crystal & symmetry & theory & formation energy per atom [eV per atom] \\
\hline
Al1 B1 P2 & P-4m2, No. 115 & PBE & -0.27 \\